Computed values

Si, nearest-neighbor Pt_Si–F_i pair, charge 0, spin 1/2, about Cs symmetry, nucleus: F with 2 Si at 1.72 to 1.85 Å, part of the defect, 3.04 Å from the atom with the most spin
functional: PBEsol on HSE06 geometries
remark: not a gapped ground state in this method; sensitive to the k-mesh
atomic spin population (Voronoi partitioning): 0.006 electrons